{"formula": "Y5CS5", "sg": "C2/m", "case": "(010) surface, 8.1 Å film", "xc": "DFT-LDA", "electronic DOS in a window of about ±0.2 eV centered on the Fermi energy [states/eV per atom]": 0.315}
{"formula": "yttrium niobium nitride (Y₄NbN₅)", "sg": "I4, #79", "case": "(110)-oriented surface, 5.3 Å thick film", "xc": "HSE06 hybrid DFT", "electronic DOS in a window of about ±0.2 eV centered on the Fermi energy [states/eV per atom]": 0.280}
{"formula": "Mg-Y-Ag compound MgY₂Ag", "case": "(110) surface slab, approximately 10 Å thick, with Au on the outermost Ag sites", "xc": "MS-B86bl", "electronic DOS in a window of about ±0.2 eV centered on the Fermi energy [states/eV per atom]": 0.961}
{"formula": "yttrium cobalt tin germanide (YCo₄Sn₂Ge₄)", "sg": "I4̄2m, #121", "case": "(001)-oriented surface, 12.5 Å thick film", "xc": "DFT-LDA", "remark": "doubtful: the average over energy may be far from the value at the Fermi level itself, and can even change the other way", "electronic DOS in a window of about ±0.2 eV centered on the Fermi energy [states/eV per atom]": 0.628}
{"formula": "Rh-Cu-Al compound Rh₄CuAl₅", "sg": "P4/mmm, #123", "xc": "r2SCAN+SOC", "electronic DOS in a window of about ±0.2 eV centered on the Fermi energy [states/eV per atom]": 0.227}
{"formula": "SrIn8", "sg": "I4/mmm", "case": "(100) surface, 4.9 Å film", "xc": "DFT (PBEsol)", "remark": "doubtful", "electronic DOS in a window of about ±0.2 eV centered on the Fermi energy [states/eV per atom]": 0.842}
{"formula": "IrPt8", "sg": "I4/mmm", "case": "(110) surface, 17.6 Å film", "xc": "r2SCAN meta-GGA", "electronic DOS in a window of about ±0.2 eV centered on the Fermi energy [states/eV per atom]": 1.692}
{"formula": "Hf-Zr-Sn compound HfZrSn", "sg": "P4/nmm, #129", "case": "(100)-oriented surface, 6.1 Å thick film", "xc": "r2SCAN meta-GGA", "electronic DOS in a window of about ±0.2 eV centered on the Fermi energy [states/eV per atom]": 1.536}
{"formula": "CaPd4Ga2Al", "sg": "R-3m", "xc": "HSE06 hybrid DFT", "electronic DOS in a window of about ±0.2 eV centered on the Fermi energy [states/eV per atom]": 0.315}
{"formula": "Mg-Hf-Pd compound Mg₃HfPd₄", "sg": "P4/mmm, #123", "case": "(110)-oriented surface, 11.5 Å thick film", "xc": "r2SCAN meta-GGA", "electronic DOS in a window of about ±0.2 eV centered on the Fermi energy [states/eV per atom]": 0.441}
{"formula": "TaPtCuZn", "sg": "F-43m", "case": "(110) surface, 17.4 Å film", "xc": "r2SCAN meta-GGA", "electronic DOS in a window of about ±0.2 eV centered on the Fermi energy [states/eV per atom]": 0.517}
{"formula": "V-Cu compound VCu₂", "sg": "P6/mmm, #191", "case": "(101̄0)-oriented surface, 14.3 Å thick film", "xc": "r2SCAN+rVV10", "electronic DOS in a window of about ±0.2 eV centered on the Fermi energy [states/eV per atom]": 0.766}
{"formula": "Zr4VN4", "sg": "I4/m", "case": "(101) surface, 7.6 Å film", "xc": "DFT (PBEsol)", "electronic DOS in a window of about ±0.2 eV centered on the Fermi energy [states/eV per atom]": 0.722}
{"formula": "CrMnIrSi", "case": "(110) film, about 8 Å thick, with Ti for the outermost Cr", "xc": "SOGGA", "remark": "doubtful", "electronic DOS in a window of about ±0.2 eV centered on the Fermi energy [states/eV per atom]": 0.807, "spin polarization near E_F [%]": 6.87, "maximum spin magnetic moment on a single atom [Bohr magnetons]": 2.898}
{"formula": "Hf3Pt2NiAl3", "sg": "P-62m", "case": "(10-10) surface, 12.2 Å film", "xc": "DFT (PBEsol)", "remark": "doubtful", "electronic DOS in a window of about ±0.2 eV centered on the Fermi energy [states/eV per atom]": 0.557}
{"formula": "YPtAg2", "sg": "I4/mmm", "case": "(100) surface, 4.0 Å film", "xc": "r2SCAN+SOC", "electronic DOS in a window of about ±0.2 eV centered on the Fermi energy [states/eV per atom]": 0.620}
{"formula": "Pt-Ni-Zn compound Pt₆NiZn₂", "sg": "Fmmm, #69", "xc": "HSE06 hybrid DFT", "electronic DOS in a window of about ±0.2 eV centered on the Fermi energy [states/eV per atom]": 0.500}
{"formula": "(112̄0) Hf₄SbAs₂P surface", "sg": "P6̄m2, #187", "case": "9.4 Å thick film", "xc": "r2SCAN+rVV10", "electronic DOS in a window of about ±0.2 eV centered on the Fermi energy [states/eV per atom]": 0.514}
{"formula": "trinickel phosphide", "case": "(001) surface slab, with a thickness of about 10 Å", "xc": "HSE06 hybrid DFT", "electronic DOS in a window of about ±0.2 eV centered on the Fermi energy [states/eV per atom]": 0.375}
{"formula": "Pd-Au-Cu compound Pd₂Au₂Cu", "sg": "C2/m, #12", "case": "(110)-oriented surface, 3.5 Å thick film", "xc": "DFT (PBEsol)", "electronic DOS in a window of about ±0.2 eV centered on the Fermi energy [states/eV per atom]": 0.688}
{"formula": "Y-Cu-Al compound YCu₄Al₂", "sg": "I4/mmm, #139", "case": "(101)-oriented surface, 4.0 Å thick film", "xc": "DFT (PBEsol)", "electronic DOS in a window of about ±0.2 eV centered on the Fermi energy [states/eV per atom]": 0.583}
{"formula": "yttrium palladium silicide (YPd₂Si)", "sg": "P6₃/mmc, #194", "xc": "AM05", "electronic DOS in a window of about ±0.2 eV centered on the Fermi energy [states/eV per atom]": 0.468}
{"formula": "barium ruthenium arsenide (BaRu₂As₂)", "case": "(101) surface slab, slab thickness of about 8 Å, indexed in the ordered cell, As atoms nearest the surface replaced with P", "xc": "WC", "electronic DOS in a window of about ±0.2 eV centered on the Fermi energy [states/eV per atom]": 0.823}
{"formula": "Mg-La-Sn compound MgLaSn", "sg": "P4/nmm, #129", "case": "(100)-oriented surface, 9.2 Å thick film", "xc": "HSE06 hybrid DFT", "electronic DOS in a window of about ±0.2 eV centered on the Fermi energy [states/eV per atom]": 0.574}